Simulation summary

Task: estimate the DFT-PBE result for In<sub>2</sub>CS (No. 160).
Answer: cell length a 3.840 Å, unit-cell edge length c 20.11 Å, density 5.309 g/cm^3, nearest-neighbor distance averaged over all atoms 2.293 Å and shortest interatomic distance 2.174 Å

Q: What does DFT-r2SCAN give for HfZr<sub>2</sub>CN<sub>2</sub> (No. 156)?
A: The cell length a is 3.258 Å and the unit-cell edge length c is 7.975 Å.

Q: What does DFT-PBE give for hcp Fe (remark: doubtful)?
A: The cell length a is 2.458 Å and the unit-cell edge length c is 3.887 Å.

Task: estimate the DFT-PBEsol result for Ba<sub>Sr</sub> in SrB<sub>4</sub>S<sub>7</sub> (No. 31) (1 in 4).
Answer: cell length a 13.11 Å, lattice parameter b 5.476 Å, unit-cell edge length c 5.278 Å, doped-site bond distance d<sub>avg</sub>, averaged over the 12 nearest neighbours 3.282 Å and relative change in volume per atom 0.927 %